When monoclinic Hf2 Pt2 Se5 Te3 (Pm) is calculated with r²SCAN+rVV10 (remark: doubtful: it includes the strain energy of another functional's geometry), the E_form is -0.80 eV per atom.
When Sn2HgS3 (I4/mmm) is calculated with rVV10, the E_form is -0.43 eV per atom.
When orthorhombic Ge6 Hf2 Ta1 (C222) is calculated with MACE-MPA-0 (machine-learned potential), the E_form is -0.35 eV per atom.
We ran PET-OMAD-S (machine-learned potential) on trigonal N2 Te1 Zr2 (P-3m1) and found that its E_form is -1.57 eV per atom.
When orthorhombic As2 Li1 Pd1 Sr2 (Pmmn) is calculated with GGA-PBEsol, the E_form is -0.96 eV per atom.
We ran vdW-DF-C09 on orthorhombic Ga2 La1 Zn1 (Cmcm) (remark: doubtful: it includes the strain energy of another functional's geometry) and found that its E_form is -0.51 eV per atom.
We ran vdW-DF-cx on monoclinic Au3 Cu3 Ni2 (P2/m) (remark: doubtful: it includes the strain energy of another functional's geometry) and found that its E_form is 0.09 eV per atom.
We ran GGA-PBEsol on Ni3Mo2Al (P4/mmm) and found that its E_form is -0.23 eV per atom.